DFT results

monoclinic PtPdNi₂SiGe₃ (No. 6) by PBE (remark: doubtful: it includes the strain energy of another functional's geometry) → mixing enthalpy with respect to Pm PtPdNi₂Ge₄ and Pm PtPdNi₂Si₄ 8.345 meV per atom